Calculated properties

compound	space group	theory	hyperbolic spectral bandwidth Δ(ħω) [eV]	mean interband ε″ (800–2500 nm)
magnesium palladium phosphide (MgPd4P2)	Cmmm	DFT (r2SCAN)	0.00	36